DFT results

[HSE06] Na2LuF6 (P1): computed min. direct gap = 2.46 eV
[r²SCAN] PdPt2F9 (C2): largest sphere-integrated spin magnetic moment = 0.85 Bohr magnetons